DFT results

AlInAs2(100) [zincblende (110)] on top of Ba3W2O9(01-12) | r2SCAN+rVV10 | work of separation 0.804 J/m^2 | minimum distance across the interface d_min 1.86 Å | potential step due to the interface dipole 1.89 eV
Zr-Al compound Zr3Al in Pm-3m, no. 221 | r²SCAN | G 59 GPa | Young's modulus of elasticity 149 GPa [experiment: Young's modulus = 135 GPa (L1_2)]
Ir(100) on top of BaWO4(001) | r2SCAN+rVV10 with HSE06 band edges (remark: this method failed a lab check: a barrier's change between two metals on one substrate) | Schottky barrier to the conduction band 2.12 eV | Schottky barrier to the valence band 4.10 eV
Fm-3m Al(100) on Fd-3m ZnGa2O4(100), fit 2 | r2SCAN+rVV10 | minimum distance across the interface d_min 1.79 Å
Fm-3m NaBr(100) on P6/mmm Li3N(10-10) | r2SCAN+rVV10 | work of separation 0.235 J/m^2 | minimum distance across the interface d_min 2.64 Å | potential step due to the interface dipole 0.255 eV
Hf6PtSb2 (hafnium platinum antimonide) in P-62m, no. 189, (10-10) facet | r²SCAN | E_surf 1.73 J/m^2
Fm-3m KBr(100) on Fm-3m K2Se(111) | r2SCAN+rVV10 with HSE06 band edges | band offset VBM(KBr) − VBM(K2Se) -1.93 eV | band offset CBM(KBr) − CBM(K2Se) 0.621 eV
Cu(110) on top of Cs2GeF6(110) | r2SCAN+rVV10 | minimum distance across the interface d_min 2.17 Å | potential step due to the interface dipole 0.978 eV